DFT results

Q: What does DFT-r2SCAN give for monoclinic TiAl2BaO6 (No. 15)?
A: The volume is 14.0 Å³/atom.

Q: What does DFT-r2SCAN give for hexagonal CoTi3Zr3Se2 (No. 189)?
A: The bulk modulus is 140 GPa.

Task: estimate the r²SCAN+U result for orthorhombic GaFeCaO4 (No. 63).
Answer: computed band gap 3.03 eV

Task: estimate the DFT-r2SCAN result for rhombohedral Zn3Au6Sr2 (No. 167).
Answer: wavelength (dip in reflectance) 690 nm and reflectance (dip in reflectance) 60 %

Task: estimate the DFT-r2SCAN result for monoclinic ordered Ba0.3Ca0.7 (No. 12).
Answer: elastic constant (C46) 2.2 GPa

Q: What does DFT-r2SCAN give for Na2PbPa2O7 (Imm2)?
A: The electron mass (along c) is 5.6 m_e and the electron mass (along a) is 5.7 m_e.

Task: estimate the DFT-r2SCAN result for monoclinic CrV11B8 (No. 10).
Answer: plasma frequency 3.48 eV, rms Fermi velocity 4.35 ×10⁵ m/s, resistivity times mean free path 18.3 ×10⁻¹⁶ Ω m², lowest plasma frequency 2.90 eV, highest plasma frequency 4.10 eV and resistivity times mean free path along best axis 13.3 ×10⁻¹⁶ Ω m²

Task: estimate the DFT-r2SCAN result for monoclinic Gd3Si2O6Cl5 (No. 12).
Answer: largest spin moment within a sphere 6.89 μB, mean spin splitting in the top 1 eV of filled states 0.011 eV, mean spin splitting in the bottom 1 eV of empty states 0.002 eV and best other order less best altermagnet 0.0 meV per magnetic atom